Formula, Symmetry, System, Functional, Average nearest-neighbor distance ⟨dNN⟩ [Å], Slab thickness d between the centres of the outermost atoms [Å], Smallest interatomic separation [Å]
AlTaCSi, No. 160, "(11-20) slab, t_film = 4.6 Å", PBE, 2.179, 3.195, 2.028
Pt5NiSi3, Amm2, "(010) surface, 22.5 Å film", PBEsol, 2.384, 20.89, 2.295
PdP2, No. 15, "(001) slab, t_film = 12.4 Å", PBEsol, 2.236, 11.16, 2.177
SrCaTi2O6, I-42m, "(100) surface, 8.2 Å film", PBE, 1.997, 7.410, 1.766
MnCoPb, No. 194, "(11-20) slab, t_film = 6.7 Å", PBE, 2.635, 5.294, 2.544
Cs, No. 225, "(110) slab, t_film = 13.4 Å", PBEsol, 5.362, 10.73, 5.361
Ti2CoNiSi2, No. 31, "(100) slab, t_film = 5.5 Å", PBE, 2.377, 4.016, 2.282
NbGe2, P6222, "(0001) surface, 6.8 Å film", PBE, 2.689, 4.805, 2.608